First-principles data

Within DFT-LDA, Mo5SiSb2 (I4/mcm) (compare: mixture) is found to have a V_0 (LDA) of 15.76 Å³/atom and an E_f (LDA) of 0.036 eV per atom.
rock-salt CaS was studied in r2SCAN meta-GGA, where its volumetric mass density equals 2.59 g/cm3 and its energy relative to competing phases equals -400 meV/atom. In the lab, CaS (Fm-3m) shows a density of 2.58 g/cm³ (oldhamite, 298 K).
In2O3: In2O3 with 4 F added and 1 O removed, in charge state −1, structure ad4485 was studied in our DFT code (PBEsol), where its energy change from the start equals 0.03 eV.
Cu4Nd3Si4 (Immm) was studied in r2SCAN meta-GGA, where its formation enthalpy equals -0.60 eV per atom.
Within VASP (PBEsol), GaSb grown in a hydrogen ambient (10^−1 bar, 700 °C, anion share 0.6) with Zn at a doping level of 10^18.7 cm⁻³ and given a post-growth anneal at 400 °C is found to have a log10 p (cm^-3) of 19.50, an acceptor ionization energy E_A of 0.0105 eV, a base-10 logarithm of the compensating charge per cubic centimeter of 14.83 and a supersaturation of the dopant of -0.846 eV.
Within r2SCAN meta-GGA, the (301) face of LuDyS3 (Pnma) is found to have a γ_surf of 0.80 J/m2.
Y2ZrSe5 (Pnma) was studied in r2SCAN meta-GGA, where its V/N equals 23.5 Å³/atom.
Interstitial He in CrB-type ZrAl (Cmcm) was studied in r2SCAN meta-GGA, where its binding energy for single-He insertion equals -2.29 eV, its partial atomic volume of a single added He atom equals 4.4 Å3 and its net cell magnetic moment change ΔM for one added He atom equals 0.00 μ_B.